Computed values

monoclinic PbSnSeTe (C2, monoclinic) by SCAN → energy of mixing from Pb2SeTe and Sn2SeTe in the Pmm2 structure 0.769 meV/atom